DFT results

DFT (r2SCAN) run on Mn-Rh-Pd compound Mn₂RhPd₉ (P4/mmm, No. 123) finished: 3d orbital population per Mn atom (occupied states) = 5.4, normalized first moment of the occupied Mn 3d projected density of states about EF = -2.84 eV, 4d orbital population per Rh atom (occupied states) = 8.2, normalized first moment of the occupied Rh 4d projected density of states about EF = -2.39 eV, 4d orbital population per Pd atom (occupied states) = 9.3, normalized first moment of the occupied Pd 4d projected density of states about EF = -2.74 eV
r2SCAN+rVV10 run on C₁₂H₁₁N₃O (P2₁, No. 4) finished: 2p orbital population per C atom (occupied states) = 2.8, occupied C 2p band center relative to the valence band maximum = -4.99 eV, 1s orbital population per H atom (occupied states) = 0.6, occupied H 1s band center relative to the valence band maximum = -6.25 eV, 2p orbital population per O atom (occupied states) = 4.5, occupied O 2p band center relative to the valence band maximum = -3.50 eV